Computed values

According to scalar-relativistic PBE0, the beryllium–germanium neutral-atom pair in isolation (unrestricted formalism, lowest electronic state obtained) (remark: unlike r2SCAN's) has a difference between the numbers of majority- and minority-spin electrons at 1.1 Å of 0.00.